DFT results

r2SCAN+rVV10 run on a-Si3N4 with 4.3 NH2/nm² and 4.3 NH/nm², reaction Ru(dmbd)(CO)3 → RuC9H10O3(NH2)* (in which the surface's Si-N bond parts, with what it took from the surface in brackets; Ru(dmbd)(CO)3 = tricarbonyl(2,3-dimethylbutadiene)ruthenium) at a full inhibitor layer of butanal (bound by butanal → C4H8O*; 0.9 per nm²), surface cell area 1.16 nm² (remark: one patch of a glass that a learned potential made; the slab has a lower form) finished: Bader partial charge on the reacting Si atom in the transition-state structure = 3.12 e, Bader partial charge on the reacting N atom in the transition-state structure = -1.42 e, Bader partial charge on the reacting C atom in the transition-state structure = 1.08 e, Bader partial charge on the reacting O atom in the transition-state structure = -1.40 e
r2SCAN+rVV10 run on dried a-SiO2 with strained, exposed Si sites and 1.4 free OH/nm², reaction MoO2Cl2 → MoO2Cl2* (in which the surface's O-Si bond parts) at a full inhibitor layer of aniline (bound by aniline → C6H6N* + H*; 1.4 per nm²), surface cell area 1.45 nm² (remark: one patch of a glass that a learned potential made; the slab has a lower form) finished: Bader partial charge on the reacting Si atom in the transition-state structure = 3.32 e, Bader partial charge on the reacting Mo atom in the transition-state structure = 2.56 e
r2SCAN+rVV10 run on amorphous Al2O3 with 7.2 OH per nm², reaction O-[C6H15Si]* + MoO2Cl2 → O-MoOCl2(O[C6H15Si])* at a full inhibitor layer of butyl(dimethylamino)dimethylsilane (bound by SiMe2(nBu)(NMe2) + H* → SiC6H15* + C2H7N; 2.7 per nm²), 1.11 nm² cell (remark: an unconfirmed saddle; one patch of a glass that a learned potential made; the slab has a lower form) finished: Bader partial charge on the reacting Si atom in the transition-state structure = 3.04 e, Bader partial charge on the reacting Mo atom in the transition-state structure = 2.47 e
r2SCAN+rVV10 run on bare C54-TiSi2(001), reaction [C2H3O2]* + Hf(NMe2)4 → NMe2* + [C2H3O2]Hf(NMe2)3* (Hf(NMe2)4 = tetrakis(dimethylamido)hafnium) at a full inhibitor layer of acetic acid (bound by AcOH → C2H3O2* + H*; 3.2 per nm²), less one molecule per cell,, 1.57 nm² cell (remark: an unconfirmed saddle; the slab has a lower form) finished: Bader partial charge on the reacting Si atom in the transition-state structure = -0.37 e, Bader partial charge on the reacting O atom in the transition-state structure = -1.26 e, Bader partial charge on the reacting Hf atom in the transition-state structure = 2.45 e, Bader partial charge on the reacting N atom in the transition-state structure = -1.22 e
r2SCAN+rVV10 run on SiC (4H polytype, (0001) surface, each top Si singly H-terminated), etch step (*C)3SiH + CF3(g) → (*C)3Si• + CHF3(g) (CF3• taking H), cell area 0.98 nm² (remark: on the hexagonally stacked one of this polytype's two terraces; charges from the smooth valence density) finished: q_Bader(reacting Si) at the TS = 2.60 e, q_Bader(reacting H) at the TS = -0.47 e, q_Bader(reacting C) at the TS = 1.91 e